DFT results

amorphous 2:3:1 indium-gallium-zinc oxide, O atom (neighbours Ga at 1.85 Å (which has 4 O), Ga at 1.86 Å (4 O), Zn at 2.01 Å (4 O)), pristine structure from quench run 5
functional: HSE06 ΔSCF on r²SCAN geometries
remark: not checked against measurements; a learned potential made the glass
O 1s core-level binding energy shift relative to the O average in the defect-free film: 0.08 eV